DFT results

We ran rVV10 on SnSTe (C2/m) (+0.8% biaxial strain in the (100) plane) and found that its theoretical bandgap energy is 0.00 eV.
When Ag2Cs3Cl2Br3 (I4/mmm) (+2% [110] uniaxial strain, lateral dimensions fixed) is calculated with DD-r²SCANH+SOC, the theoretical smallest direct gap is 5.653 eV.